Simulation summary

Task: estimate the PBE result for WNbSi$_{4}$ (C2/m).
Answer: density of states within about 0.2 eV of the Fermi energy 0.256 states/eV per atom

Q: What does LDA give for inverse Heusler Mn2CoGe (F-43m) (+1% uniaxial strain along [001], other dimensions held)?
A: The density of states within about 0.2 eV of the Fermi energy is 0.857 states/eV per atom, the mean carrier speed at the Fermi energy is 1.250 10⁵ m/s, the DOS spin polarization near E$_{F}$ is 92.67 %, the largest local spin magnetic moment μ$_{spin}$ is 2.488 μ_B, the E(ε) − E(0) is 1.127 meV per atom and the applied uniaxial stress (σ > 0 for tension) is 3.082 GPa.

Task: estimate the GFN1-xTB (tight binding) result for SnSi$_{3}$C$_{2}$Ge$_{2}$ (Pm) (+1.6% equibiaxial strain in (010)).
Answer: density of states within about 0.2 eV of the Fermi energy 0.057 states/eV per atom, E(ε) − E(0) 6.286 meV per atom and mean biaxial stress (tension positive) 3.563 GPa

Q: What does LDA give for hcp La (relaxed from hcp)?
A: The density of states within about 0.2 eV of the Fermi energy is 1.678 states/eV per atom and the mean carrier speed at the Fermi energy is 3.990 10⁵ m/s.

Task: estimate the AM05 result for FeCo3 (P4/mmm) (-1% biaxial strain in the (100) plane).
Answer: density of states within about 0.2 eV of the Fermi energy 1.104 states/eV per atom, mean carrier speed at the Fermi energy 3.004 10⁵ m/s, DOS spin polarization near E$_{F}$ -68.58 % and largest local spin magnetic moment μ$_{spin}$ 2.555 μ_B

Q: What does PBEsol give for Ni$_{5}$Pd$_{3}$ (I4/mmm) (+1% equibiaxial strain in (001))?
A: The density of states within about 0.2 eV of the Fermi energy is 1.708 states/eV per atom, the DOS spin polarization near E$_{F}$ is -79.31 % and the largest local spin magnetic moment μ$_{spin}$ is 0.811 μ_B.

Q: What does PBE give for NdSn2Pb (P4/mmm, No. 123)?
A: The density of states within about 0.2 eV of the Fermi energy is 1.748 states/eV per atom, the DOS spin polarization near E$_{F}$ is 69.69 % and the largest local spin magnetic moment μ$_{spin}$ is 3.152 μ_B.

Q: What does vdW-DF-C09 give for AlZrN$_{2}$ (P-3m1)?
A: The density of states within about 0.2 eV of the Fermi energy is 0.239 states/eV per atom and the mean carrier speed at the Fermi energy is 7.135 10⁵ m/s.

Q: What does LAK give for GeSi$_{3}$C$_{4}$ (Pmm2) (-1% equibiaxial strain in (001))?
A: The density of states within about 0.2 eV of the Fermi energy is 0.169 states/eV per atom.

Task: estimate the WC result for Au$_{2}$PbSnO$_{4}$ (P-3m1).
Answer: density of states within about 0.2 eV of the Fermi energy 0.352 states/eV per atom

Task: estimate the optB88-vdW result for Sc3CoC4 (Immm) (+4.5% biaxial strain in the (001) plane).
Answer: density of states within about 0.2 eV of the Fermi energy 0.478 states/eV per atom

Task: estimate the r2SCAN result for L12 CuNi$_{3}$ (under 2 GPa pressure) (remark: doubtful).
Answer: density of states within about 0.2 eV of the Fermi energy 0.884 states/eV per atom and DOS spin polarization near E$_{F}$ -64.37 %

Task: estimate the r2SCAN+D3(BJ) result for Hf$_{2}$TiTe$_{6}$ (P-3m1).
Answer: density of states within about 0.2 eV of the Fermi energy 0.291 states/eV per atom

Task: estimate the PBEsol result for Fe$_{3}$Co$_{2}$Pd (P4/mmm).
Answer: density of states within about 0.2 eV of the Fermi energy 0.710 states/eV per atom, DOS spin polarization near E$_{F}$ -57.85 % and largest local spin magnetic moment μ$_{spin}$ 2.891 μ_B

Q: What does PBE give for MoN (P6$_{3}$mc) (remark: doubtful)?
A: The density of states within about 0.2 eV of the Fermi energy is 0.749 states/eV per atom and the mean carrier speed at the Fermi energy is 3.626 10⁵ m/s.

Q: What does r2SCAN give for SnMoTe$_{4}$ (P2/m)?
A: The density of states within about 0.2 eV of the Fermi energy is 0.615 states/eV per atom.

Q: What does revPBE give for TaNbFe$_{4}$In$_{2}$ (R-3m) (+2.4% equibiaxial strain in (0001)) (remark: doubtful)?
A: The density of states within about 0.2 eV of the Fermi energy is 0.260 states/eV per atom.

Task: estimate the r2SCAN result for TaMo (Cmmm).
Answer: density of states within about 0.2 eV of the Fermi energy 0.717 states/eV per atom and mean carrier speed at the Fermi energy 6.513 10⁵ m/s

Task: estimate the GFN1-xTB (tight binding) result for an ultrathin sheet of WS$_{2}$.
Answer: density of states within about 0.2 eV of the Fermi energy 0.290 states/eV per atom

Task: estimate the LAK result for Hf3ZrCN3 (Pmm2) (-1% biaxial strain in the (001) plane).
Answer: density of states within about 0.2 eV of the Fermi energy 0.265 states/eV per atom

Q: What does TPSS give for CrN (P-6m2)?
A: The density of states within about 0.2 eV of the Fermi energy is 0.715 states/eV per atom and the mean carrier speed at the Fermi energy is 3.303 10⁵ m/s.

Q: What does r2SCAN give for NiAs-type NbS (+3% equibiaxial strain in (0001))?
A: The density of states within about 0.2 eV of the Fermi energy is 0.655 states/eV per atom, the mean carrier speed at the Fermi energy is 5.341 10⁵ m/s, the E(ε) − E(0) is 22.68 meV per atom and the mean biaxial stress (tension positive) is 7.781 GPa.

Task: estimate the revTPSS result for HfCoNiSi2 (I-4m2) (-2.4% biaxial strain in the (001) plane).
Answer: density of states within about 0.2 eV of the Fermi energy 0.652 states/eV per atom, E(ε) − E(0) 14.40 meV per atom and mean biaxial stress (tension positive) -7.560 GPa

Q: What does PBEsol give for rock-salt ZrO (Fm-3m) (remark: doubtful)?
A: The density of states within about 0.2 eV of the Fermi energy is 0.438 states/eV per atom.